DFT results

We ran TDDFT on the F centre (PBE0, in an embedded cluster) on Rb4BaI6 (R-3c) and found that its mean F-center absorption energy (TDDFT) is 1.84 eV, its TD-DFT energy of the lowest component of the F-centre absorption band is 1.60 eV and its F-band splitting from TDDFT is 0.69 eV. When LiScCr2O8 (C2/m) is calculated with r2SCAN+U, the total magnetic moment per atom is 0.00 μB/atom. We ran r2SCAN+U on Mg7MnMo16O32 (I-42m) and found that its average volume per atom is 12.2 Å^3/atom. When Li3Bi5(PO4)6 (P1) is calculated with r2SCAN, the ε_STH − ε_VBM is 2.70 eV and the EST(h⁺) is 1.011 eV.